## SiH2I(ads) on TaSi2(10-12) (Si-term., 7.9 CH3O/nm² preadsorbed), 1.53 nm² of surface per periodic cell
rev-vdW-DF2 results
remark: the surface itself rearranges; the layer rearranges into a higher form than its reference, and a lower one may exist; the layer has a lower arrangement that the search missed; the search may have missed a lower arrangement of the layer; may include a further rebuilding of the surface
shortest bond from adsorbate Si to surface Ta: 2.64 Å
longest Si-H bond length within the adsorbate: 1.51 Å
Si-I bond length within the adsorbate: 2.62 Å